Simulation summary

formula, space group, system, method, remark, result, observed
In2TiCl6, C2/m, -, rVV10, doubtful, hole conductivity effective mass (directional harmonic mean) 0.787 m0, -
GeSc2Te4, R-3m, -, DFT-LDA, without LO-TO splitting, ω_max(Γ) 251 cm⁻¹, -
tetragonal Ta8Au, "I4/mmm, no. 139", -, DFT (PBEsol), -, mean atomic volume 17.5 Å^3/atom, -
Mg3CdTeS3, R3m, -1% uniaxial strain along [11-20], r2SCAN50, -, calculated band-gap energy 4.86 eV, -
monoclinic Pb7Sn3, "C2/m, no. 12", ε_biax = +2% in the (001) plane, DFT-LDA, doubtful, E_strained − E_unstrained 6.105 meV/atom, -
cubic Ba2SrSO6, "Fm-3m, no. 225", -, PET-OMAD-S (machine-learned potential), without LO-TO splitting, ω_max(Γ) 733 cm⁻¹, -
rhombohedral Cs3Ag3Sb2, "R-3m, no. 166", -, DFT (r2SCAN), -, electron band mass 0.42 m0, -
tetragonal SrRhSi3, "I4mm, no. 107", -, hybrid DFT (HSE06), -, calculated band-gap energy 0.00 eV, -
monoclinic ZrPt2S2Se4, "Cm, no. 8", -, r2SCAN+SOC, doubtful: it includes the strain energy of another functional's geometry, enthalpy of formation -0.82 eV/atom, -
rhombohedral LuNaSSe, "R-3m, no. 166", -, DFT (PBEsol), -, mean atomic volume 23.1 Å^3/atom, -
CaAl2As2, R-3m, -, N12-SX, -, calculated lowest direct band-gap energy E_dir 1.746 eV; hole conductivity effective mass (directional harmonic mean) 0.195 m0, -
monoclinic Na2HgSiS3Te, "Cm, no. 8", -, r2SCAN+D3(BJ)-ATM, -, hole conductivity effective mass (directional harmonic mean) 0.995 m0, -
tetragonal Ba2TlSbO6, "I4/m, no. 87", 12 GPa, hybrid DFT (HSE06), -, calculated band-gap energy 2.18 eV, -
wurtzite BeS, -, -, DFT (PBEsol), -, maximum zone-centre phonon frequency ω_max of the modelled cell 610.2 cm⁻¹, -
monoclinic Y6C3Se2S, "C2/m, no. 12", 4.5 GPa, DFT (r2SCAN), -, calculated band-gap energy 0.00 eV, -
RbGaH, R-3m, -, DFT-LDA, -, calculated band-gap energy 0.00 eV, -
rhombohedral TiV2TaC4, "R3m, no. 160", -, DFT (PBEsol), -, wavenumber of the lowest-lying optical phonon at the Brillouin zone centre (negative if imaginary) 127.4 cm⁻¹, -
tetragonal AgIn2PSe2, "I-4m2, no. 119", "biaxially strained by +1% in the (001) plane, cell otherwise fixed", PET-MAD-S 1.6 (machine-learned potential), without LO-TO splitting, ω_max(Γ) 301 cm⁻¹, -
rhombohedral K5CuSbAs, "R3m, no. 160", -, optPBE-vdW, -, mean atomic volume 33.9 Å^3/atom, -
tetragonal In6AlN7, "I-4m2, no. 119", -, DFT (r2SCAN), without LO-TO splitting, ω_max(Γ) 655 cm⁻¹, -
MgGeN2, R3m, -, PET-MAD-S 1.6 (machine-learned potential), -, isotropic shear modulus μ (Hill approximation) 81.42 GPa; VRH-averaged elastic modulus E 203.6 GPa; elastic constant C11 272.8 GPa; elastic constant C12 84.30 GPa; elastic constant C13 46.83 GPa; elastic constant C33 319.9 GPa, -
tetragonal Li2HgTe2, "I4/mmm, no. 139", -, DFT-LDA, -, mean atomic volume 27.6 Å^3/atom, -
1T-SnSe2, -, -, HSE06+D3(BJ), -, calculated lowest direct band-gap energy E_dir 1.926 eV, "smallest direct gap 1.97 eV (CdI2 type, single crystal, 77 K, allowed direct transitions, optical absorption edge)"
rhombohedral Mg2Cu3As, "R-3m, no. 166", -, r2SCAN-L, -, enthalpy of formation -0.13 eV/atom, -